DFT results

At the r²SCAN level, an O atom (bonded to 1 In and 2 Ga; 3.18 Å from the defect) at an O vacancy (charge 0; the missing O was bonded to 3 In; nearest metals In at 1.4 Å, In at 2.1 Å, In at 2.2 Å, Ga at 3.1 Å and Zn at 3.3 Å) in a-InGaZnO (In:Ga:Zn = 2:3:1) (remark: such values missed their lab check; a learned potential made the glass) shows a C_Q (e²qQ/h) of ¹⁷O of 6.01 MHz and an asymmetry ηQ of the quadrupole coupling tensor of 0.16.